First-principles data

- amorphous InGaZnO4 of low density (5.24 g/cm³), O atom (bonded to 3 In and 1 Zn; 3.21 Å from the defect) at an O vacancy (charge 0; the missing O was bonded to 2 In and 1 Zn; nearest metals In at 1.6 Å, In at 1.7 Å, Zn at 2.2 Å, Ga at 3.2 Å and Zn at 3.3 Å): LAK on r2SCAN geometries (remark: such values missed their lab check; a learned potential made the glass) NQCC C_Q for ¹⁷O 2.02 MHz